Computed values

[ωB97M-V//ωB97X-D3(BJ)] the gas-phase oxidative addition Ir(Me-amd)(CO)2 + SiH4 → IrH(Me-amd)(SiH3)(CO)2, Me-amd: N,N'-dimethylacetamidinate (remark: this method missed its lab check on transition metals' reaction enthalpies): reaction free energy ΔG at 100 °C and 1 bar = -7.8 kJ/mol, reaction free energy ΔG at 200 °C and 1 bar = 6.7 kJ/mol, reaction free energy ΔG at 300 °C and 1 bar = 21.0 kJ/mol, reaction free energy ΔG at 400 °C and 1 bar = 35.1 kJ/mol
[ωB97M-V//ωB97X-D3(BJ)] metathesis reaction ZrCl4 + Al(C2H5)3 → Zr(C2H5)Cl3 + Al(C2H5)2Cl in the gas phase (remark: not checked against measurements): reaction free energy ΔG at 100 °C and 1 bar = -4.8 kJ/mol, reaction free energy ΔG at 200 °C and 1 bar = -7.3 kJ/mol, reaction free energy ΔG at 300 °C and 1 bar = -9.9 kJ/mol, reaction free energy ΔG at 400 °C and 1 bar = -12.5 kJ/mol